Formula	Symmetry	System	Method	Remark	Result
4H-silicon carbide	-	tungsten dopant on a carbon site, 4H polytype, hexagonal C site, charge state +2, W relaxed off-center, resembling a vacancy-interstitial pair, free-carrier scattering neglected, directionally averaged	r2SCAN + T-matrix and Boltzmann transport	this method missed its lab check on dopants that give free carriers; the defect's scattering is probably a little low; rough, as it's largely extrapolated to long waves	lattice thermal conductivity at room temperature for a defect concentration of 1 × 10²¹ cm⁻³ 25.2 W m-1 K-1
ZnInGaO4 (indium gallium zinc oxide)	#160	manganese dopant on a zinc site, ordered structure, charge state +1, 4 unpaired electrons, phonon-carrier scattering neglected, defect concentration 1×10²⁰ cm⁻³, directionally averaged	PBEsol (partly with r2SCAN force constants) + T-matrix and Boltzmann transport	the same calculation in r2SCAN missed its lab check on dopants that give free carriers; the defect's scattering is probably a little low; leaves out scattering by the defect's spin or reorientation; the real, disordered material conducts heat much less well	lattice thermal conductivity (T = 300 K, boundary mean free path Λb = 20 nm) 4.96 W m-1 K-1; lattice thermal conductivity (T = 300 K, boundary mean free path Λb = 100 nm) 8.56 W m-1 K-1; lattice thermal conductivity (T = 300 K, boundary mean free path Λb = 1000 nm) 14.4 W m-1 K-1